Computed values

formula; symmetry; case; theory; cleavage energy Ecl [J/m2]
Hf4VS8Se2; Cm; 2D form, 2-layer slab; rVV10; 0.40
SbS2; C2/m; 2D form, 1-layer; rVV10; 0.56